{"compound": "Si0.5Ge0.5(100)-(2×1), with one Cl on each dimer atom", "system": "etch step (*Si)2GeCl2 + Cl2(g) → (*Si)GeCl3 + *SiCl (Cl2 breaking the Ge-Si back bond; once the site has reacted with 1 Cl2), at a site where one Ge atom starts bonded to Cl at 2.14, Cl at 2.24, Si at 2.37, Si at 2.46 Å, 1.22 nm² cell", "method": "HSE06-D3(BJ)//r²SCAN+rVV10 with a CCSD(T) cluster correction", "remark": "r2SCAN+rVV10 missed its lab check on barriers; a lower path may exist; includes the strain of a crowded layer; one random arrangement of the alloy", "activation energy E_a, referenced to the adsorbed state [eV]": 0.93, "E_TS − E_separated reactants [eV]": 0.72, "reverse activation barrier, E_a,rev [eV]": 3.10, "overall activation barrier (maximum energy increase from any state to a subsequent one) [eV]": 0.93}
{"compound": "amorphous Al3O3N", "system": "reaction Al-N + H2O → Al-OH + H-N of one molecule with one Al-N bond, at one 1.82 Å bond picked as typical, with the attacked Al bonded to 2 O and 2 N, and the leaving N to 4 Al at angles of 106°, 115° and 127° to the bond", "method": "r²SCAN+rVV10", "remark": "barely checked against measurements; a learned potential made the glass; other bonds change too; probably about 0.2 eV too low, to judge by coupled cluster on molecules; the search is unsure in glasses with a metal; includes the molecule's move from another atom, where it may react more easily; the attacked bond doesn't fully break", "reaction barrier measured from the molecule's most stable state beside the bond [eV]": 1.50}
{"compound": "bare Cu(111)", "system": "reaction C2H3O2* → C2H3O* + O* at a full inhibitor layer of acetic acid (bound by AcOH → C2H3O2* + ½ H2; 6.7 per nm²), 1.48 nm² cell", "method": "rev-vdW-DF2//r²SCAN+rVV10", "remark": "r2SCAN+rVV10 missed its lab check on layers' densities and losses", "reaction barrier [eV]": 2.34}
{"compound": "Si2N2O (amorphous, surface groups per nm²: 1.7 NH2, 3.4 OH, 3.4 NH)", "system": "etch step (*NH)2(*O)Si(OH) + HF(g) → (*NH)2(*O)SiF + H2O(g) (HF replacing OH), at the Si that starts bonded to O at 1.62, O at 1.66, N at 1.70 and N at 1.73 Å, whose 1.62 Å bond breaks, 1.18 nm² cell", "method": "r²SCAN+rVV10", "remark": "this method missed its lab check on barriers; its edge-sharing tetrahedra may be unusually reactive; one patch of a glass that a learned potential made; one site of one small amorphous model; the surface is metastable, as it has a lower form", "forward barrier from the adsorbed state [eV]": 1.27, "energy of the transition state with respect to the infinitely separated reactants [eV]": 0.60, "backward activation energy E_a,b (adsorbed products as reference) [eV]": 1.33}
{"compound": "TiN(111), with a full layer of NH in the places of the next N", "system": "etch step *Ti + *NH2 + HF(g) → *Ti-F + NH3(g) (HF turning NH2 into NH3; once the site has reacted with 1 HF), 0.93 nm² cell", "method": "r²SCAN+rVV10", "remark": "not checked against measurements", "activation energy E_a, referenced to the adsorbed state [eV]": 0.28, "E_TS − E_separated reactants [eV]": -0.25, "transition-state energy relative to the adsorbed products [eV]": 0.37}
{"compound": "bare Rh(111)", "system": "reaction N2H4 → NHNH2* + H* (dissociative adsorption), 0.99 nm² cell", "method": "r²SCAN+rVV10", "remark": "this method missed its lab check on barriers; r2SCAN+rVV10's magnetism here may be an artefact", "E_a (relative to the adsorbed state) [eV]": 0.89, "E_TS − E(separated reactants) [eV]": -0.84, "barrier for the reverse reaction [eV]": 0.84}
{"compound": "OH-covered amorphous HfO2 (6.7 nm⁻²)", "system": "etch step HF(g) → F (on 1 Hf) + H (on 1 O) (HF splitting its H-F bond, starting over Hf and O), 1.19 nm² cell", "method": "HSE06-D3(BJ)//r²SCAN+rVV10", "remark": "not checked against measurements; one patch of a glass that a learned potential made", "activation energy E_a, referenced to the adsorbed state [eV]": 0.25, "E_TS − E_separated reactants [eV]": -0.59, "reverse activation barrier, E_a,rev [eV]": 0.37}
{"compound": "hydrogen-passivated silicon (110) surface outside the reaction site", "system": "reaction Si2H6(g) → SiH3* + SiH3* (dissociative adsorption) at two bonded surface atoms (bare Si and bare Si), 1.25 nm² cell", "method": "RPBE//r²SCAN+rVV10", "remark": "r2SCAN+rVV10 missed its lab check on barriers", "E_a (relative to the adsorbed state) [eV]": 0.45, "E_TS − E(separated reactants) [eV]": 0.63, "barrier for the reverse reaction [eV]": 2.14, "effective energy barrier (largest climb from any state to any later state on the path) [eV]": 0.63}
{"compound": "amorphous SiO2 with 4.1 × 10¹⁴ F atoms/cm²", "system": "etch step (*O)2SiF2 + FNO(g) → (*O)SiF3 + *ONO (FNO breaking the Si-O back bond), at the Si that starts bonded to F at 1.56, F at 1.58, O at 1.60 and O at 1.61 Å, whose 1.61 Å bond breaks, 1.45 nm² cell", "method": "HSE06-D3(BJ)//r²SCAN+rVV10", "remark": "r2SCAN+rVV10 missed its lab check on barriers; a lower path may exist; one patch of a glass that a learned potential made; one site of one small amorphous model; the surface is metastable, as it has a lower form", "forward barrier from the adsorbed state [eV]": 0.46, "energy of the transition state with respect to the infinitely separated reactants [eV]": 0.21, "reverse activation barrier [eV]": 0.25, "overall reaction barrier, taken as the greatest climb from any state to one after it [eV]": 0.46}
{"compound": "amorphous RuO2 film on Ru(0001) bearing 3.8 OH/nm² (model of the native oxide on Ru)", "system": "reaction O-H* + MoOCl4 → O-MoOCl3* + HCl, 1.57 nm² cell", "method": "rev-vdW-DF2//r²SCAN+rVV10", "remark": "r2SCAN+rVV10 missed its lab check on barriers; includes a rearrangement of the surface; its electronic state is in doubt; one patch of a glass that a learned potential made; other bonds change too", "activation energy E_a referenced to the adsorbed state [eV]": 0.75}
{"compound": "zinc-blende ZnS(110), with one H2S for each top Zn, a third of them split into SH and H", "system": "reaction S-H* + HfCl4 → S-HfCl3* + HCl (first ligand exchange), 1.22 nm² cell", "method": "HSE06-D3(BJ)//r²SCAN+rVV10", "remark": "r2SCAN+rVV10 missed its lab check on barriers", "E_a (relative to the adsorbed state) [eV]": 0.74, "E_TS − E(separated reactants) [eV]": -0.53, "energy barrier of the reverse surface reaction, from adsorbed products [eV]": 0.03, "overall energy barrier including desorption (largest rise from any state to a later one) [eV]": 0.93}
{"compound": "a-Si:H with C_H = 10 at.% (simulation cell: H12Si108)", "system": "reaction Si-Si + NH3 → Si-NH2 + H-Si of one molecule with one Si-Si bond, at one 2.37 Å bond picked as typical, with the attacked Si bonded to 4 Si, and the leaving Si to 4 Si at angles of 90°, 96° and 116° to the bond", "method": "rev-vdW-DF2 on r²SCAN+rVV10 geometries", "remark": "barely checked against measurements; a learned potential made the glass; other bonds change too; probably about 0.2 eV too low, to judge by coupled cluster on molecules; the highest of 2 saddles; includes the molecule's move from another atom, where it may react more easily", "reaction barrier measured from the molecule's most stable state beside the bond [eV]": 0.76}
{"compound": "amorphous TiO2 with 4.1×10¹⁴ OH/cm²", "system": "reaction Mo(NtBu)2(NMe2)2 → Mo(NtBu)2(NMe2)* + NMe2* (Mo(NtBu)2(NMe2)2 = bis(tert-butylimido)bis(dimethylamido)molybdenum), 1.46 nm² cell", "method": "HSE06-D3(BJ)//r²SCAN+rVV10", "remark": "r2SCAN+rVV10 missed its lab check on barriers; a higher saddle may lie on the way; a lower path may exist; one patch of a glass that a learned potential made; the saddle covers only part of the step; the saddle may be that of another motion", "activation energy E_a referenced to the adsorbed state [eV]": 0.18, "energy of the transition state with respect to the separated reactants [eV]": -1.64}
{"compound": "Ru(0001) with 4.0 F/nm² on the terrace", "system": "etch step *RuOF2 + *F → RuOF3(g) (the Ru is an adatom, and takes F from the terrace), 1.01 nm² cell", "method": "r²SCAN+rVV10", "remark": "not checked against measurements; other bonds change too", "energy barrier [eV]": 0.51, "transition-state energy relative to the adsorbed products [eV]": 0.42}
{"compound": "CaMgSi2O6 in the amorphous state", "system": "reaction Ca-O + H2O → Ca-OH + H-O of one molecule with one Ca-O bond, at the bond with the lowest transition state found", "method": "PBE0-D3(BJ) on r²SCAN+rVV10 geometries", "remark": "barely checked against measurements; a learned potential made the glass; probably about 0.2 eV too low, to judge by coupled cluster on molecules; the search is unsure in glasses with a metal; the molecule may have easier ways to react", "reaction barrier measured from the molecule's most stable state beside the bond [eV]": 0.31}
{"compound": "hexagonal-phase La2O3(0001) hydroxylated to 10.0 OH groups/nm²", "system": "reaction SiMe3(NMe2) → SiMe3* + NMe2* (with further changes of bonds; SiMe3(NMe2) = (dimethylamino)trimethylsilane), 1.20 nm² cell", "method": "optB88-vdW//r²SCAN+rVV10", "remark": "r2SCAN+rVV10 missed its lab check on barriers; the slab has a lower form; the surface has many forms, and lower ones may exist", "activation energy E_a referenced to the adsorbed state [eV]": 1.14, "energy of the transition state with respect to the separated reactants [eV]": 0.26}
{"compound": "hydrogen-passivated silicon (001) 2×1 surface with one buried P atom just under the reaction site", "system": "reaction Si3H8(g) + H* → SiH3* + Si2H6(g) (exchange with a surface group; the molecule's Si atom gives one of its own H atoms to the leaving group, and takes the surface's) at a surface Si atom, 2.36 nm² cell", "method": "rev-vdW-DF2//r²SCAN+rVV10", "remark": "not checked against measurements; its electronic state is in doubt; other bonds change too", "E_a (relative to the adsorbed state) [eV]": 1.55, "E_TS − E(separated reactants) [eV]": 1.10, "energy barrier of the reverse surface reaction, from adsorbed products [eV]": 1.66, "overall energy barrier including desorption (largest rise from any state to a later one) [eV]": 1.55}
{"compound": "AlN(0001), with NH2 on three in four of the top Al atoms and NH3 on the rest", "system": "reaction N-H* + RuCp2 → N-Ru(C5H5)* + CpH (RuCp2 = bis(cyclopentadienyl)ruthenium), 1.00 nm² cell", "method": "r²SCAN+rVV10", "remark": "this method missed its lab check on barriers; the polar slab has an unscreened field", "activation energy E_a referenced to the adsorbed state [eV]": 3.63, "energy of the transition state with respect to the separated reactants [eV]": 3.06}
{"compound": "β-Si3N4(0001) surface with OH and NH densities of 6.0 and 6.0 nm⁻², respectively", "system": "reaction OH* + aniline → NHPh* + H2O, 1.50 nm² cell", "method": "r²SCAN+rVV10", "remark": "this method missed its lab check on barriers; the slab has a lower form", "activation energy E_a referenced to the adsorbed state [eV]": 2.60, "energy of the transition state with respect to the separated reactants [eV]": 1.82}
{"compound": "fluorinated α-Al2O3(0001), θ(F) = 15.3 nm⁻²", "system": "ligand transfer F* + Al(CH3)3 → CH3* + AlF(CH3)2, which hands CH3 to a top Al atom (originally bonded to 3 O and 3 F), 1.37 nm² cell", "method": "RPBE//r²SCAN+rVV10", "remark": "r2SCAN+rVV10 missed its lab check on barriers; a surface atom is also pulled from its site", "activation energy E_a, referenced to the adsorbed state [eV]": 1.63, "E_TS − E_separated reactants [eV]": 1.87, "transition-state energy relative to the adsorbed products [eV]": 1.26}
{"compound": "methyl-terminated OSG (SiCOH) with Me/Si ≈ 0.33 (Si30C10O55H30 cell)", "system": "reaction Si-CH3 + HCl → Si-Cl + CH4 of one molecule with one Si-CH3 bond, at the bond with the lowest transition state found", "method": "PBE0-D3(BJ) on r²SCAN+rVV10 geometries", "remark": "barely checked against measurements; the glass is a bond-switching model; probably about 0.2 eV too low, to judge by coupled cluster on molecules", "reaction barrier measured from the molecule's most stable state beside the bond [eV]": 2.02}
{"compound": "hydrogen-passivated germanium (110) surface outside the reaction site", "system": "reaction SiH3Cl(g) → SiH3* + Cl* (dissociative adsorption) at two bonded surface atoms (bare Ge and bare Ge), 1.36 nm² cell", "method": "r²SCAN+rVV10", "remark": "this method missed its lab check on barriers", "E_a (relative to the adsorbed state) [eV]": 0.46, "E_TS − E(separated reactants) [eV]": 0.09, "barrier for the reverse reaction [eV]": 1.69, "effective energy barrier (largest climb from any state to any later state on the path) [eV]": 0.46}